Calculated properties

* amorphous InGaZnO_x (In/Ga/Zn molar ratio 2/1/1), Zn atom (bonded to 4 O; 2.77 Å from the defect) at interstitial H (charge +1; as a hydroxyl; nearest metals Ga at 2.3 Å, Zn at 2.5 Å, In at 2.7 Å, Ga at 2.7 Å and Zn at 2.8 Å): LAK on r2SCAN geometries (remark: such values missed their lab check; a learned potential made the glass) ⁶⁷Zn C_Q -30.2 MHz
* gaseous NH2Br⁺, doublet, cation of: bromoamine: ωB97X-D3(BJ) center–ligand internuclear distance R(N–H) 1.018 Å, distance between N and Br 1.734 Å, Br–N–H valence angle 120 deg, bond angle ∠(H–N–H) 121 deg
* polar orthorhombic (Pca21) Hf0.5Zr0.5O2 with Y on 6.25% of the cation sites, compensating vacancies on 1.56% of the O sites and uncompensated vacancies on 3.12% of the O sites, stress-free, one quasi-random Hf15Zr15Y2O61 cell, uniform polarization reversal with oxygen crossing the cation planes, through Pbcm: DFT-r2SCAN (remark: the same calculation in r2SCAN+rVV10 missed its lab check; real films switch at far lower fields) intrinsic coercive field from the maximum slope of the switching path, forward 16.6 MV/cm, ideal coercive field from the steepest point of the switching energy profile, backward 15.3 MV/cm
* orthorhombic Ti3B4 (Immm), single-crystalline, (001) top surface, in-plane current with I ⟂ [100], specularity parameter p = 0 at all surfaces: r2SCAN + a Boltzmann size-effect model (remark: not checked against measurements; its bulk resistivity comes from a calculation that missed its lab check) ρ(295 K) of a square wire, w = h = 5 nm 60.5 μΩ·cm, ρ(295 K) of a square wire, w = h = 10 nm 38.6 μΩ·cm, ρ(295 K) of a square wire, w = h = 20 nm 27.3 μΩ·cm
* F/NH-terminated β-Si3N4(0001) (6.0 F/nm², 6.0 NH/nm²), etch step (*N)2(*NH)SiF + CHF3(g) → (*N)2SiF2···*NH(CHF2) (CHF3 adding across the Si-N back bond (to *NH)), simulation box with 1.50 nm² in-plane area: r2SCAN+rVV10 (remark: one edge is a state of the slab's back) vacuum-referenced highest occupied eigenvalue of the slab prior to the step -6.26 eV, position of the slab's lowest empty level prior to reaction, with the vacuum level set to zero -1.67 eV
* polar orthorhombic (Pca21) ZrO2 with La on 3.12% of the cation sites, Ga on 3.12% of the cation sites and compensating vacancies on 1.56% of the O sites, stress-free, one quasi-random Zr30LaGaO63 cell: DFT-HSE06 one third of the trace of the static dielectric tensor at fixed strain 25.3, low-frequency dielectric constant along [100], the long axis, at constant strain 22.2, static dielectric constant along b at fixed strain 26.1, εcc(0) at fixed strain, c being the polar axis 27.5
* gaseous SiMe3(NHMe), name: trimethyl(methylamino)silane: PBE0-D3(BJ)//ωB97X-D3(BJ) (remark: not checked against measurements) ionization energy without geometry relaxation 8.31 eV, adiabatic ionisation energy 7.84 eV
* Al2O3/In0.5Ga0.5As(110) stack, As atom (bonded to 2 Ga at 2.42 to 2.49 Å and 1 In at 2.56 Å; 0.8 Å into the In0.5Ga0.5As from the interface) in a stack: DFT-HSE06 (remark: one small model of the interface; the alloy is an ordered stand-in) arsenic partial atomic charge (IAO scheme, ground state) -0.29 e
* monoclinic (P21/c) HfO2 with Y on 12.5% of the cation sites and compensating vacancies on 3.12% of the O sites, with the dopants clustered on neighbouring sites, relaxed lattice, Hf28Y4O62 simulation cell: r2SCAN+rVV10 one third of the trace of the static dielectric tensor at fixed strain 16.8, ε_min^S (static, smallest principal value) 14.5, intermediate principal low-frequency dielectric constant at constant strain, ionic plus electronic 17.2, largest principal low-frequency dielectric constant, clamped (fixed strain) 18.8
* bixbyite indium oxide, germanium interstitial, in the most stable geometry along its diffusion pathway: DFT-PBEsol (remark: depends on the cell's size; a rival form or path lies close; not checked against measurements) charge-state +4 relaxation volume, Fermi level pinned to the valence band edge 29.7 Å3, relaxation volume ΔV_rel of the +4 charge state, Fermi energy at the conduction band edge 50.9 Å3
* adsorbate-free Ge(001)-(2×1), reaction Si3H8(g) → Si2H5* + SiH3* (dissociative adsorption; the two halves go to facing atoms of two dimer rows) at whichever two nearby dimer atoms give the lowest path (bare Ge and bare Ge), slab model with a 2.56 nm² lateral cell: transition-state theory on r2SCAN+rVV10 (remark: this method missed its lab check on barriers) log₁₀ of the rate of crossing the barrier from the gas, per free site, in s⁻¹, at p = 1 Torr and T = 300 °C 0.7, log₁₀ of the rate of crossing the barrier from the gas, per free site, in s⁻¹, at p = 1 Torr and T = 400 °C 0.6, log₁₀ of the rate of crossing the barrier from the gas, per free site, in s⁻¹, at p = 1 Torr and T = 500 °C 0.6, log10 k (s⁻¹) for barrier crossing from the adsorbed state, 300 °C 7.1, log10 k (s⁻¹) for barrier crossing from the adsorbed state, 400 °C 7.8, log10 k (s⁻¹) for barrier crossing from the adsorbed state, 500 °C 8.4
* free-standing monolayer 2H-WS2 with Cl replacing S next to a vacancy of S in the opposite S plane: r2SCAN+rVV10 (remark: not checked against measurements) charge-neutral formation energy with respect to Cl2 gas and α-sulfur 3.96 eV
* Si nitride Si-N bond cleavage by OH⁻ (Si(NH2)F2-NH2 cluster, aqueous phase), 3 extra explicit H2O, [etchant] = 1 M, associative pathway: PBE0-D3(BJ)/SMD//B3LYP-D4 (remark: this method missed its lab check; the change with temperature is unreliable; ωB97M-V's Si-N barriers are far below those from measured etch rates) log10 of the Eyring rate constant per bond (s⁻¹) at 80 °C and 1 M etchant 4.9
* bare Si(100), with buckled dimers (p(2×2)), C atom (bonded to 3 H and C; C-C 1.53 Å; one of 2 alike) of intact adsorbed GaEt3, coverage 0.85 per nm²: r2SCAN ΔSCF on r2SCAN+rVV10 geometries (remark: its lab check passed, but had no case like this; at best metastable, as a reacted form is lower) C 1s BE (vs. E_vac of the adsorbate-free surface, one-point calibration to experiment) 288.94 eV
* gas-phase dissociative ionization e⁻ + Si(OMe)3(OiPr) → Si(OMe)3⁺ + OiPr + 2 e⁻: r2SCAN-D4//ωB97X-D3(BJ) (remark: not checked against measurements) thermochemical onset at 0 K 11.27 eV
* gaseous ZrCl3(NHtBu): PBE0-D3(BJ) molecular dipole 3.71 D, HOMO level -7.69 eV, theoretical HOMO–LUMO gap 5.65 eV, E_ZPE 370.7 kJ/mol, standard entropy S° at 298 K 488 J/(mol K), ω of the strongest IR band (harmonic) 1243 1/cm
* TiSi2(111) surface reaction Si3H8* → SiH3SiH2SiH2* + H* (C54 structure, Si-terminated slab, 10.3 at./nm² of preadsorbed Cl), slab area 1.36 × 10⁻¹⁴ cm² per cell: r2SCAN+rVV10//rev-vdW-DF2 (remark: the same calculation in rev-vdW-DF2 missed its lab check on clean surfaces' barriers; the layer has a lower arrangement that the search missed; the surface itself rearranges; counts from the reactant's rearranged layer; the top may be too high, as its layer is in a higher form than the reactant's; may include a further rebuilding of the surface) transition-state energy relative to the gas-phase reactant 1.83 eV
* TiN(111), with a full layer of NH in the places of the next N, etch step *Ti + *NH2 + HF(g) → *Ti-F + NH3(g) (HF turning NH2 into NH3; once the site has reacted with 1 HF), 0.93 nm² cell: transition-state theory on rev-vdW-DF2//r2SCAN+rVV10 (remark: not checked against measurements; the products lie above the transition state) log10 of the rate per vacant site in s⁻¹ for barrier crossing from the gas phase, 1 Torr and 25 °C 4.2, log10 of the rate per vacant site in s⁻¹ for barrier crossing from the gas phase, 1 Torr and 250 °C 3.4, log10 of the rate per vacant site in s⁻¹ for barrier crossing from the gas phase, 1 Torr and 600 °C 3.0, log10 k (k in s⁻¹) at 25 °C, starting from the adsorbed state 6.7, log10 k (k in s⁻¹) at 250 °C, starting from the adsorbed state 8.9, log10 k (k in s⁻¹) at 600 °C, starting from the adsorbed state 10.0
* gaseous AlH2(NMe2), name: (dimethylamido)dihydridoaluminium: ωB97M-V//ωB97X-D3(BJ) (remark: the ion is at best metastable) proportion of Al 3p character in the extra electron's orbital in the optimised anion structure 67 %, proportion of Al 3s character in the extra electron's orbital in the optimised anion structure 11 %, proportion of N 2p character in the extra electron's orbital in the optimised anion structure 8 %, proportion of H 1s character in the extra electron's orbital in the optimised anion structure 6 %, portion of the geometry-optimised anion's extra-electron orbital falling outside the shells occupied in the free atoms 7 %, r.m.s. radius of the attached electron's orbital in the geometry-optimised anion 2.5 Å
* amorphous InGaZnO4 of low density (5.53 g/cm³), Ga atom (bonded to 4 O; 3.36 Å from the defect) at interstitial H (charge +1; as a hydroxyl; nearest metals Zn at 2.4 Å, Zn at 2.5 Å, Zn at 2.7 Å, In at 3.1 Å and Ga at 3.4 Å): DFT-r2SCAN (remark: not checked against measurements; a learned potential made the glass; includes a lasting rearrangement of the glass; without the cell's charged background, about 0.2 eV higher per unit of positive charge; with the core hole its sign may differ) initial-state Ga 1s binding energy relative to the average for gallium in the defect-free film 0.17 eV, change in the atom's initial-state Ga 1s binding energy on introducing the defect 0.03 eV
* reaction MoO(acac)2(OH)* → MoO2(acac)2* + H* on Mo(321), acac: acetylacetonate: harmonic transition-state theory on optB88-vdW//rev-vdW-DF2 (remark: the same calculation in rev-vdW-DF2 missed its lab check on barriers) log10 of the rate constant of the forward reaction in s⁻¹ at 200 °C 6.7, log10 of the rate constant of the forward reaction in s⁻¹ at 300 °C 7.9, log10 of the rate constant of the forward reaction in s⁻¹ at 400 °C 8.7
* SiGe (F-43m) with Sb on 3.12% of the Ge sites (7.3×10²⁰ cm⁻³), ordered alloy, periodic array of neutral dopants, at the undoped r2SCAN lattice, no spin-orbit coupling: LAK on r2SCAN geometries (remark: not checked against measurements) cell volume times rms matrix element of the dopant potential between conduction states separated by 0.57 Å⁻¹ and lying 0.04 eV from the band edge 3 eV Å³
* the aqueous half-reaction [MoO2(OH)(H2O)3]⁺ + e⁻ ⇌ [MoO(OH)3(H2O)] + H2O: ωB97M-V/C-PCM//B3LYP-D4 with no outer waters and a literature proton hydration energy (remark: the same calculation in ωB97M-V/SMD missed its lab check) standard electrode potential relative to the standard hydrogen electrode (SHE) 0.75 V
* beta-gallium oxide (C2/m), nitrogen atom occupying an oxygen lattice site adjacent to an oxygen vacancy, charge 0, spin 1/2, on the O site with 3 Ga at a mean 1.91 Å and the O site with 4 Ga at a mean 2.01 Å, about Cs symmetry, nucleus: O with 3 Ga at 1.84 to 1.96 Å, 3.52 Å from the atom with the most spin, mean of 2 alike: DFT-HSE06 (remark: this charge is never the stable one) ¹⁷O principal hyperfine coupling constant (smallest in magnitude) -10.4 MHz, principal component of A(¹⁷O) with the second-largest magnitude -10.6 MHz, largest-magnitude principal value of the ¹⁷O hyperfine tensor -15.8 MHz, core spin-polarisation contribution to A_iso(¹⁷O) 1.03 MHz
* non-crystalline Al2O3 with 7.2 surface OH groups per square nanometer, reaction HfCl4 → HfCl3* + Cl*, cell footprint 1.11 nm², gas pressure set to 10 Pa: transition-state theory on rev-vdW-DF2//r2SCAN+rVV10 (remark: this method missed its lab check on sticking probabilities; includes a surface proton's move; one patch of a glass that a learned potential made; other bonds change too; the slab has a lower form) base-10 logarithm of the unimolecular rate constant from the adsorbed state in s⁻¹ at 250 °C 11.6
* pristine Ru(0001), reaction aniline → C6H6N* + H* (by C-H scission), 1.01 nm² of surface per supercell: RPBE//r2SCAN+rVV10 (remark: r2SCAN+rVV10 missed its lab check on barriers) activation barrier relative to the adsorbed state 0.95 eV, transition-state level, with the zero of energy at the separated reactants 0.07 eV
* water-induced In–Sb bond scission in aqueous InCl2(H2O)-SbH2 (a molecular model of InSb), extra explicit H2O: 3, medium: pure water, reaction: hydrolysis: PBE0-D3(BJ)/SMD//B3LYP-D4 (remark: this method missed its lab check; the metal has fewer neighbors than in many solids, so may react far more easily than its film; the metal may hold too few waters; ωB97M-V's barriers on metals are below measured ones) maximum Gibbs energy rise from the reactants or any minimum to a later transition state at 25 °C 113.8 kJ/mol, log10(k_Eyring/s⁻¹) per bond at 25 °C in pure water -7.1
* gas-phase dissociative ionization e⁻ + RhCp(NH3) → RhCp + NH3⁺ + 2 e⁻: B2GP-PLYP-D3(BJ)//ωB97X-D3(BJ) (remark: not checked against measurements) thermochemical onset at 0 K 11.15 eV
* 3C-silicon carbide, niobium atom occupying a carbon lattice site, charge state +3, Nb relaxed off-center, resembling an interstitial–vacancy pair: r2SCAN + T-matrix (remark: not checked against measurements; the defect's scattering is probably a little low; a weak resonance can come from the cell's size) resonance frequency for phonon scattering 4.6 THz
* Σ55 (9-52)[11-2] symmetric tilt grain boundary in bcc Ta: DFT-PBEsol (remark: the same calculation in r2SCAN missed its lab check; may depend on the cell's size) grain boundary energy 1.421 J m⁻²
* clean Si(001)-2x1, one subsurface Sb just under the site, reaction SiH4(g) → SiH3* + H* (dissociative adsorption) at the two atoms of one dimer (bare Si and bare Si), slab model with a 2.36 nm² lateral cell: transition-state theory on HSE06-D3(BJ)//r2SCAN+rVV10 (remark: r2SCAN+rVV10 missed its lab check on barriers; a barrierless path may exist; its electronic state is in doubt) log10 k (s⁻¹) for barrier crossing from the adsorbed state, 800 °C 10.3, log10 k (s⁻¹) for barrier crossing from the adsorbed state, 1000 °C 10.6
* bulk Ge (Fd-3m) containing C_Ge defects at a site fraction of 0.781% (3.4×10²⁰ cm⁻³), periodic dopants in charge state q = 0, undoped lattice parameters from r2SCAN, w/o SOC, CB edge taken as Ec(L): DFT-r2SCAN (remark: not checked against measurements; the band edge that is followed isn't the host's outermost in this method) theoretical bandgap of the undoped material 0.448 eV